First-principles data

Formula & Symmetry & Case & Theory & Remark & Result & lab value \\
\hline
Ti2WRu & Fm-3m & - & DFT (r2SCAN) & - & density of electronic states g(E) within roughly 0.2 eV on either side of the Fermi level 0.920 states/eV per atom; Fermi velocity averaged over the Fermi surface 4.901 10⁵ m/s; isotropically averaged Drude plasma energy 7.085 eV; bulk resistivity × MFP, directional mean 6.349 10⁻¹⁶ Ω m² & - \\
ZrMgF$_6$ & C2/m & - & SevenNet-0 (machine-learned potential) & doubtful & E$_{form}$ -3.64 eV atom⁻¹ & - \\
AlGaN$_2$ & P4/mmm & - & hybrid DFT (HSE06) & - & theoretical minimum direct band gap 3.678 eV & - \\
HgMgSe$_2$ & P-4m2 & (001) biaxial strain, ε = +2.4% & DFT (PBEsol) & - & volume per atom 27.7 Å³/atom & - \\
NiMg$_3$O$_4$ & Pm-3m & under uniaxial strain of -3% in the [110] direction & DFT (r2SCAN) & - & net spin moment 0.00 μB per atom & - \\
LN-type TiZnO$_3$ & - & under uniaxial strain of -4.5% in the [0001] direction & hybrid DFT (HSE06) & - & theoretical minimum direct band gap 4.662 eV & unstrained TiZnO3 (R-3): band gap 3.1 eV \\
CaO$_2$ & C2/c & - & DFT (PBEsol) & - & bulk modulus B$_0$ 98 GPa & - \\
Ge$_3$C & P-4m2 & - & DFT (r2SCAN) & - & volume per atom 16.9 Å³/atom & - \\
WO$_3$ & P2$_1$/c & [001], [010] shear strain component = +3.6% & WC & - & E$_{strained}$ − E$_{unstrained}$ 1.889 meV atom⁻¹; τ$_{shear}$ 1.280 GPa & - \\
BiSbSe$_3$ & Pmn2$_1$ & - & optB88-vdW & - & electron effective mass 0.38 m_0 & - \\
W$_5$TiSi$_4$ & P4/mmm & - & DFT (r2SCAN) & - & E$_{form}$ 0.11 eV atom⁻¹ & - \\
TaPd2P2 & P-3m1 & on the lattice of ZrPd2P2 & HISS & - & theoretical energy gap 0.00 eV & - \\
NbSc$_2$LiO$_6$ & R3 & - & DFT (r2SCAN) & - & theoretical minimum direct band gap 4.364 eV & - \\
RbNaCdO2 & C2/m & - & DFT (PBEsol) & - & E$_{form}$ -1.15 eV atom⁻¹ & - \\
K2AcYSe4 & P2/m & - & DFT-LDA & - & theoretical energy gap 1.99 eV & - \\
Al$_5$NiLa$_3$ & P-62m & - & hybrid DFT (HSE06) & without LO-TO splitting & highest optical phonon frequency at Γ 266 cm⁻¹ & - \\